{"formula": "substitutional Ti on Sc sites at the Al3Sc(111)/O-terminated α-quartz SiO2(0001) coincidence interface", "case": "energetically preferred site, 0.87 nm² of interface per solute atom, 3:4 surface cells matched at 30°, mismatch strain of 1.7% and 1.7% taken up by SiO2", "xc": "DFT (r2SCAN)", "remark": "an idealized interface, with no sites tried inside the SiO2; the partner has distorted; a lower structure may exist", "shortest Ti-Al distance from the solute [Å]": 2.63, "Hirshfeld magnetic moment of the Ti solute [μB]": 0.00, "Voronoi volume of the Ti solute [Å³]": 16.3}